Computed values

* Tl5Br4I (C2/m): mBEEF (remark: doubtful) direction-averaged hole mass m_h (harmonic mean) 0.510 m_0
* copper molybdenum tungsten selenide (Cu4MoWSe8) (I-4m2): rev-vdW-DF2 (remark: doubtful) direction-averaged hole mass m_h (harmonic mean) 0.685 m_0
* Cd4ZnSeTe4 (I-4m2): PBEsol direction-averaged hole mass m_h (harmonic mean) 0.144 m_0, Voigt–Reuss–Hill shear modulus 15.72 GPa, VRH-averaged elastic modulus E 42.22 GPa, single-crystal elastic constant C11 70.54 GPa, single-crystal elastic constant C12 25.84 GPa
* Be2Si2As3P (C2): r2SCAN direction-averaged hole mass m_h (harmonic mean) 0.248 m_0, Voigt–Reuss–Hill shear modulus 66.91 GPa, VRH-averaged elastic modulus E 160.0 GPa, formation energy referenced to the I-42d phases of BeSiP2 and BeSiAs2 3.888 meV atom⁻¹, Poisson's ratio from the Hill-averaged bulk and shear moduli 0.196, polycrystalline longitudinal elastic wave velocity v_l 6.882 km/s
* Mg2Cd4SSe5 (P1): HLE17 direction-averaged hole mass m_h (harmonic mean) 0.546 m_0
* indium gallium selenide (InGa3Se4) (P2/m), sheet, 2 layers: rVV10 direction-averaged hole mass m_h (harmonic mean) 1.667 m_0
* SbGaO3 (Cm): r2SCAN direction-averaged hole mass m_h (harmonic mean) 1.421 m_0
* silver zinc vanadium oxide (AgZnVO4) (I-4): HISS (remark: doubtful) direction-averaged hole mass m_h (harmonic mean) 5.256 m_0